{"compound": "tetragonal CaBeF4", "space_group": "I41/a", "system": "temperature: 100, mass of: Ca, mass: 88.9", "method": "Boltzmann equation in the hybrid HSE06, with Ca's mass set to 88.9", "κ_C/(κ_P + κ_C) at T = 100 K (phonon BTE, HSE06, mass substitution on one element) [%]": 0.89, "Γ_4ph/Γ_total of heat-carrying modes (100 K, BTE, HSE06, modified mass for one element) [%]": 2.0, "phonon mean free path at 50% cumulative lattice thermal conductivity at 100 K (BTE, HSE06, one element's mass changed) [nm]": 77.5, "κ_lat(100 K) along the a axis from the BTE with HSE06 force constants and mass substitution on one element [W/m·K]": 12.44, "lattice thermal conductivity along the b axis at 100 K from the Boltzmann transport equation in HSE06 with the atomic mass of one element changed [W/m·K]": 12.44, "HSE06 phonon thermal conductivity in the c direction at 100 K from the Boltzmann transport equation with the mass of one atomic species changed [W/m·K]": 8.02}